DFT results

Formula & Space group & System & Theory & VBM depth below vacuum [eV] \\
\hline
Sr$_2$NF & - & slab cut parallel to the (001) plane, approximately 13 Å thick & PBEsol & 2.56 \\
Na$_3$GaI$_4$(100) surface & No. 139 & 16.0 Å thick film & r²SCAN & 5.06 \\
TiBr$_2$ & - & 2D sheet & HSE06 & 4.81 \\
In$_3$AlN$_3$P(11$\bar{2}$0) surface & No. 156 & 8.9 Å thick film & r²SCAN & 4.84 \\